Simulation summary

With HSEsol, we obtain for the AgAlSe2 (101) surface [P42/m] (slab thickness = 12.9 Å) a computed direct gap Eg,dir of 3.492 eV. In the lab, bulk AgAlSe2 (chalcopyrite, I-42d) shows a band gap of 2.55 eV.